With DFT-PBEsol, we obtain for a single Ru adatom on one layer of pseudomorphic Ru on W(110) (remark: the same calculation in r2SCAN+rVV10 missed its lab check on metal adatoms; the clean slab's structure differs between functionals; the added element's arrangement is assumed) an energy of adsorption from the free atom (negative for stable adsorption) of -6.400 eV. With DD-r2SCAN, we obtain for In_{i} in InP (total magnetic moment 1 μB for q = +2 and 0 μB for q = +1) a trap level Et − Ev (+2/+1) of 0.89 eV and a trap depth Ec − Et (+2/+1) of 0.59 eV. With ωB97M-V/SMD//B3LYP-D4 with no outer waters, we obtain for aqueous [Te(PO4)(OH)5]²⁻ (octahedral, singlet, ligand bound by 1 phosphoryl O; ligand, in any protonation state: phosphate) a net atomic charge of tellurium from intrinsic atomic orbitals of 2.81 e, an intrinsic atomic orbital (IAO) charge of the PO4 ligand of -2.26 e, an IAO charge per coordinated OH group (avg.) of -0.51 e and a partial charge on the most positive H atom from intrinsic atomic orbital analysis of 0.414 e. With LAK on r2SCAN geometries, we obtain for an O atom (neighbours Ga at 1.83 Å (which has 4 O), Zn at 1.89 Å (3 O), In at 2.11 Å (5 O); 3.67 Å from the defect) at an O vacancy (charge +2; the missing O was bonded to 1 In and 2 Zn; nearest metals Zn at 2.0 Å, Zn at 2.4 Å, In at 2.7 Å, Ga at 3.1 Å and Ga at 3.5 Å) in amorphous In-Ga-Zn-O (In:Ga:Zn = 1:1:2) (remark: such values missed their lab check; a learned potential made the glass) a C_Q(¹⁷O) of 4.91 MHz and a η (EFG) of 0.35. Calculations on the reaction HBr(g) → Br(surface) + 1/2 H2(g) on Al(100) surface carrying 3.1 adsorbed bromine atoms per nm², with no termination before adsorption (in-plane supercell area: 1.27 nm2) with rev-vdW-DF2//r2SCAN+rVV10 (remark: r2SCAN+rVV10 missed its lab check; a rebuilt layer, which a real surface needn't reach) yield an integral reaction energy at this coverage, averaged from zero coverage of -1.42 eV. With r2SCAN ΔSCF, we obtain for the nearest metal to an H on metal at an O vacancy holding one H (charge -1; with two electrons trapped on metals) in amorphous In-Ga-Zn-O (In:Ga:Zn = 2:1:2) (remark: not checked against measurements; a learned potential made the glass; some sites may ionize in a larger cell; most sites are probably less stable than at charge +1) a dispersion (1 s.d.) of zinc 2p core-level shifts among the 7 such sites occupied by zinc of 0.18 eV. Calculations on the reaction SiHCl* → SiCl* + H* (decomposition of an adsorbed fragment; the group's H moves to a surface Ge atom that is two bonds from its site) bridging the two atoms of one dimer (Ge and Ge) on otherwise clean Si(001)-2×1 with a top layer of Ge (computational cell spanning 2.36 nm^2) with r2SCAN+rVV10 (remark: not checked against measurements) yield a reaction energy of 0.29 eV. With RPBE, we obtain for palladium at the coincidence-lattice interface of molybdenum (110) with the oxygen-terminated (0001) face of α-quartz SiO2 (one impurity atom per 1.19 nm², near-coincidence match of 17:6 surface cells, in-plane rotation 4.7°, misfit accommodated by straining SiO2 -0.9% and -4.3%) (remark: not checked against measurements; an idealized interface, with no sites tried inside the SiO2; the partner has distorted) an E_seg,min (from a bulk Mo substitutional site, negative if bound) of -1.42 eV. Calculations on an O atom (of a hydroxyl; neighbours Ga at 1.88 Å (which has 4 O), Ga at 1.96 Å (4 O); H at 0.991 Å; 0.99 Å from the defect) at interstitial H (charge +1; as a hydroxyl; nearest metals Ga at 2.4 Å, Ga at 2.4 Å, In at 2.9 Å, In at 3.1 Å and Ga at 3.1 Å) in amorphous In-Ga-Zn-O (In:Ga:Zn = 2:2:1) (1 eV line broadening, absolute energy scale set by the measured peak of ZnO) with LAK with a full core hole on r2SCAN geometries (remark: such values missed their lab check; a learned potential made the glass) yield an E_onset (O K-edge, σ = 0.25 Mb) of 534.25 eV, a center of gravity of the O K-edge absorption from 528 to 548 eV of 539.74 eV, an O K-edge XAS peak position (1st of 2 peaks) of 537.7 eV and an energy of the 2nd of 2 maxima in the oxygen K-edge X-ray absorption spectrum of 539.8 eV. Calculations on the surface reaction HCOOH* → COOH* + H* over Mo(321) in the presence of 1.8 adsorbed acac groups per nm² (1.67 nm² cell, acac: acetylacetonate) with optB88-vdW//rev-vdW-DF2 (remark: the same calculation in rev-vdW-DF2 missed its lab check on clean surfaces' barriers; the layer has a lower arrangement that the search missed; the clean surface's cell may differ in width) yield a coverage-induced shift of the transition-state energy from its clean-surface value, both relative to the gas phase of -0.10 eV. With HSE06//r2SCAN+rVV10, we obtain for Br-adsorbed GaAs(110) (θ = 11.8 Br/nm², initially adsorbate-free surface) (in-plane supercell area: 1.35 nm2) (remark: a rebuilt layer, which a real surface needn't reach; r2SCAN+rVV10 missed its lab check on level shifts) a shift of the vacuum level from the unmodified surface, relative to the potential deep in the slab of 0.81 eV. With TASK on r2SCAN geometries, we obtain for InAlP2:Cd (P-4m2, 12.5% of In sites, [Cd] = 1.4×10²¹ cm⁻³) (ordered alloy supercell, periodic charge-neutral doping, pristine r2SCAN lattice constants, SOC not included) (remark: the same calculation in HSE06 missed its lab check) a m*h,opt of 0.723 mₑ and an unscreened plasma frequency of 1.61 eV. Calculations on a stack of MoS2, MoS2 and WS2 (bottom to top) in AbA BaB AbA stacking (sites lettered from the bottom, anions in capitals, strained to a common lattice) with rev-vdW-DF2 (remark: not checked against measurements; this method probably binds layers somewhat too strongly) yield an areal binding energy per interlayer interface of 22.77 meV/Å². Calculations on S migration by the interstitial mechanism in TaC [Fm-3m] (at rest S takes a site of C and pushes that atom out, under 1 bar of S2, as if the solution stayed dilute and no compound formed) with RPBE + harmonic transition-state theory on rescaled r2SCAN geometries and vibrations (remark: not checked against measurements; the small cell strains the interstitial, raising its energy; the small cell strains the saddle, raising its energy) yield a log₁₀ of the permeability Φ (atoms m⁻¹ s⁻¹) at 100 °C of -109.4, a log₁₀ of the permeability Φ (atoms m⁻¹ s⁻¹) at 400 °C of -52.9 and a log₁₀ of the permeability Φ (atoms m⁻¹ s⁻¹) at 800 °C of -26.7. With r2SCAN+rVV10, we obtain for the reaction O-H* + ZnEt2 → O-ZnEt* + C2H6 (first ligand exchange) on GaN(0001) with a 3:1 OH:H2O termination of the top-layer Ga atoms (1.05 nm² simulation cell) (remark: not checked against measurements; the polar slab has an unscreened field) an adsorption energy before reaction (negative if bound) of -0.67 eV. Calculations on a free-standing (001) film of 6 cation layers cut from monoclinic (P21/c) ZrO2 (2×1 cell, bare, doped with 1 Sn for Zr per 54 Å² cell, dopants in the second cation layer) with PBEsol on r2SCAN+rVV10 geometries (remark: not checked against measurements) yield a solution energy (taking up rutile SnO2 and giving off monoclinic ZrO2) of 0.326 eV per Sn and a doping-induced change in the vacuum level difference (dopant-side surface minus opposite surface) of 0.12 eV. Calculations on a C atom (in a molecule with no bond to the surface; bonded to 2 H, O and C; one of 3 alike) of intact adsorbed (3-aminopropyl)triethoxysilane on α-cristobalite SiO2(101) surface with 2.4 OSi(CH3)3 and 2.4 OH groups per nm² (surface coverage 0.61 nm⁻²) with r2SCAN+rVV10 (remark: one of several forms of this termination) yield a carbon–hydrogen bond length of 1.10 angstrom, a carbon–oxygen bond length of 1.43 angstrom, a d_C-C of 1.51 angstrom and a height z (z = 0 at the top heavy atom of the adsorbate-free surface) of 3.1 angstrom. Calculations on an O atom (bonded to 1 In and 3 Zn; 3.43 Å from the defect) at interstitial H (charge -1; as a hydroxyl; nearest metals Zn at 2.5 Å, In at 2.6 Å, Zn at 2.9 Å, In at 2.9 Å and Zn at 3.4 Å) in amorphous In-Ga-Zn-O (In:Ga:Zn = 1:1:4) with HSE06 on r2SCAN geometries (remark: such values missed their lab check; a learned potential made the glass; metals trap two of the electrons, and in HSE06 such forms are almost never as stable as charge +1; includes a lasting rearrangement of the glass) yield a C_Q(¹⁷O) of -2.45 MHz. With DD-PBE0 + transition-state theory with r2SCAN prefactors, we obtain for low-density a-InGaZnO4 (5.24 g/cm³) with interstitial H (structure 6, 168 atoms per cell) (remark: a learned potential made the glass; the activation energy is too high, to judge by measurements) a common logarithm of the pre-exponential diffusion constant D₀ in cm² s⁻¹, charge state +1, 100 to 400 °C of -1.3. With DFT-PBEsol, we obtain for antipolar orthorhombic (Pbca) Hf0.5Zr0.5O2 doped with 6.25 cat.% Sn (coherent with the (111) plane of the polar phase at +2% biaxial strain, in its own most stable orientation, one SQS supercell (Hf15Zr15Sn2O64)) (remark: not checked against measurements) a computed bandgap energy (counting any defect levels) of 3.5 eV. With PBEsol on r2SCAN geometries, we obtain for Cd_{N} in TiAlN2 [I41/amd] (chemically ordered alloy) (remark: not checked against measurements) a solution energy of Cd relative to bulk Cd and N2 of 12.15 eV. Calculations on the (Ga_{In} + N_{O}) complex in bixbyite In2O3 [Ia-3] (charge +2, C1 symmetry, local vibrational mode: the 2nd highest of 2, mainly a stretch of Ga-N) with RPBE at r2SCAN's lattice (remark: its lab check passed, but had no case like this; may lie within the host's longitudinal optical band) yield a harmonic frequency ω of 626 cm-1. Calculations on Hf on Zr's site next to Nb on Zr's site in monoclinic ZrO2 [P21/c] (charge -1, spin 1, about C1 symmetry, nucleus: Zr with 7 O at 2.07 to 2.26 Å, 3.43 Å from the atom with the most spin) with PBEsol on HSE06 geometries (remark: hardly checked against measurements for such a metal; the isotropic part is numerically unsure by about 3 MHz; the isotropic part lacks core polarization) yield an isotropic ⁹¹Zr HFCC of -4.11 MHz. With r2SCAN+rVV10, we obtain for the band of the rock of CH3 bonded to Si (mixed with the torsion of OH bonded to Si; the 3rd highest in wavenumber of 3 such; 3 modes per cell) at the reacting site after the step O-H* + SiMe3(NMe2) → O-SiMe3* + HNMe2 on β-Si3N4(0001) with 6.0 OH and 6.0 NH per nm² (1.5 nm² cell) (remark: the product may have lower forms; less sure, as it couples to atoms that were held) a relative weight of the specified vibration in the band of 47 %.